Simulation summary

## HfZrTi2S8 in P3m1, +3% biaxial strain in the (0001) plane
optB88-vdW results
volume per atom: 21.9 Å³/atom

## InAgO in P4/mmm
AM05 results
formation energy from the elements: -0.19 eV per atom

## TiSiC2 in P3m1, +1% biaxial strain parallel to (0001)
DFT (r2SCAN) results
volume per atom: 11.9 Å³/atom

## In4S3Se3 in P2/m
SevenNet-0+D3(BJ) (machine-learned potential) results
remark: without LO-TO splitting
ω_max(Γ): 259 cm^-1